DFT results

RuO₄ (space group C2/c, no. 15), -1% biaxial strain in the (001) plane; PET-OMat-S+D3(BJ) (machine-learned potential); cell volume per atom 15.4 Å³/atom